Calculations on Co₂Mn₂SiGe [P6̄m2, No. 187] (superlattice with a 1 + 1 repeat) with LDA yield a MAE (positive for easy axis) of -0.017 meV/atom, a magnetocrystalline anisotropy energy per unit volume (positive values favor an easy axis) of -0.245 MJ/m³, a m_L (most magnetic element) of 0.015 μB, a Poisson's ratio (Voigt–Reuss–Hill average) of 0.335, an aggregate compressional wave velocity V_P of 6.429 km s⁻¹ and a polycrystalline transverse sound velocity of 3.199 km s⁻¹.
Calculations on NiPt₂ [I4/mmm, No. 139] with GGA-PBEsol (remark: doubtful) yield a MAE (positive for easy axis) of -0.059 meV/atom and a magnetocrystalline anisotropy energy per unit volume (positive values favor an easy axis) of -0.698 MJ/m³.
Calculations on Ga₂ZnIr₂Co₂Fe [P4mm, No. 99] (superlattice with a 1 + 1 repeat) with LDA yield a MAE (positive for easy axis) of -0.174 meV/atom, a magnetocrystalline anisotropy energy per unit volume (positive values favor an easy axis) of -2.313 MJ/m³, a m_L (most magnetic element) of 0.062 μB, a Poisson's ratio (Voigt–Reuss–Hill average) of 0.315, an aggregate compressional wave velocity V_P of 5.407 km s⁻¹ and a polycrystalline transverse sound velocity of 2.812 km s⁻¹.
With GGA-PBEsol, we obtain for Pt4CoNi [P4/mmm] (1 + 1 superlattice) (remark: doubtful) a MAE (positive for easy axis) of -0.049 meV/atom and a magnetocrystalline anisotropy energy per unit volume (positive values favor an easy axis) of -0.580 MJ/m³.
Calculations on Pt₄Fe₂WMo [P4/mmm, No. 123] (superlattice with a 2 + 2 repeat) with LDA (remark: doubtful) yield a MAE (positive for easy axis) of 0.161 meV/atom and a magnetocrystalline anisotropy energy per unit volume (positive values favor an easy axis) of 1.859 MJ/m³.
With optPBE-vdW, we obtain for Ir₆FeCr [P4/mmm, No. 123] (superlattice with a 1 + 1 repeat) (remark: doubtful) a MAE (positive for easy axis) of -0.203 meV/atom and a magnetocrystalline anisotropy energy per unit volume (positive values favor an easy axis) of -2.309 MJ/m³.
With GGA-PBEsol, we obtain for Pd₂FeMg [Pmmm, No. 47] (remark: not the ground state; doubtful) a MAE (positive for easy axis) of 0.062 meV/atom and a magnetocrystalline anisotropy energy per unit volume (positive values favor an easy axis) of 0.689 MJ/m³.